Q: What does HSE06 ΔSCF on r²SCAN+rVV10 geometries give for an F atom (bonded to Sn; one of 2 alike) of intact adsorbed SnF4 on hydroxylated α-cristobalite SiO2(101) (single silanols, 4.9 OH/nm²) (surface coverage 0.61 nm⁻²) (remark: its lab check passed, but had no case like this)?
A: The F 1s binding energy (referenced to the vacuum level of the adsorbate-free surface, calibrated to one measured line) is 690.71 eV.

Task: estimate the RPBE ΔSCF on r²SCAN+rVV10 geometries result for an F atom (in F4W; bonded to W) of the adsorbed product of the step WF5* → WF4* + F* (earlier: WF6 dissociates at its bond to F) on bare Mo(110) (coverage 0.89 per nm²) (remark: its lab check passed, but had no case like this; the product may have lower forms).
Answer: BE(F 1s) relative to the Fermi edge with single-line experimental calibration 684.71 eV

Task: estimate the r²SCAN ΔSCF on r²SCAN+rVV10 geometries result for an F atom (bonded to Si, and to Al of the surface; F-Si 1.81 Å, F-surface Al 1.76 Å; one of 2 alike) of intact adsorbed SiF4 on amorphous Al2O3 bearing 7.2 fluorine atoms per square nanometer (surface coverage 0.90 nm⁻²) (remark: its lab check passed, but had no case like this; one small patch, and a learned potential made the glass; the surface is metastable, as it has a lower form; at best metastable, as a reacted form is lower; a bond of the surface opens).
Answer: F 1s binding energy (referenced to the vacuum level of the adsorbate-free surface, calibrated to one measured line) 694.12 eV

Task: estimate the PBEsol ΔSCF on r²SCAN+rVV10 geometries result for an F atom (bonded to Ta; one of 4 alike) of intact adsorbed TaF5 on O-precovered Ru(0001) (0.25 ML, hcp sites, 2×2) (surface coverage 0.99 nm⁻²) (remark: its lab check passed, but had no case like this).
Answer: BE(F 1s) relative to the Fermi edge with single-line experimental calibration 684.47 eV

Task: estimate the HSE06 ΔSCF on r²SCAN+rVV10 geometries result for an F atom (in F5Mo; bonded to Mo; one of 2 alike) of the adsorbed product of the step MoF6 → MoF5* + F* on bare m-HfO2(-111) surface (surface coverage 0.76 nm⁻²) (remark: its lab check passed, but had no case like this; the product may have lower forms).
Answer: F 1s binding energy (referenced to the vacuum level of the adsorbate-free surface, calibrated to one measured line) 689.88 eV